crystal; symmetry; theory; a-axis length [Å]; b-axis length [Å]; lattice constant c [Å]
Ca5TiMn4O15; Pmm2; PBE+U; 3.778; 18.92; 3.952